DFT results

At the transition-state theory on r²SCAN+rVV10 level, the reaction HfCl4 → HfCl3* + Cl* at a full inhibitor layer of CF3C2H4SH (bound by CF3C2H4SH + OH* → C3H4SF3* + H2O; 3.3 per nm²) on amorphous HfO₂ with 6.7 OH/nm² (1.19 nm² cell, gas at 10 Pa) (remark: not checked against measurements; from a constrained structure, not a true saddle; one patch of a glass that a learned potential made; the product can fall back, so it assumes a further step that takes 1 s; the top may be a constrained point on the way into the layer; with estimated vibrations) shows a log10(r_net / s⁻¹) per site at 150 °C, competing reactions neglected of -7.6, a log10(r_net / s⁻¹) per site at 250 °C, competing reactions neglected of -8.2 and a log10(r_net / s⁻¹) per site at 350 °C, competing reactions neglected of -9.0. According to transition-state theory on rev-vdW-DF2//r²SCAN+rVV10, the reaction CHO2* + H2 → HCOOH + H* at a full inhibitor layer of HCOOH (bound by HCOOH → CHO2* + ½ H2; 7.4 per nm²) on bare W(110) (1.48 nm² cell, gas at 10 Pa) (remark: r2SCAN+rVV10 missed its lab check on layers' densities and losses; a higher saddle may lie on the way; the loss may only thin the layer) has a log10(r_net / s⁻¹) per site at 150 °C, competing reactions neglected of -14.1, a log10(r_net / s⁻¹) per site at 250 °C, competing reactions neglected of -9.9, a log10(r_net / s⁻¹) per site at 350 °C, competing reactions neglected of -7.1 and a log10(r_net / s⁻¹) per site at 450 °C, competing reactions neglected of -5.2.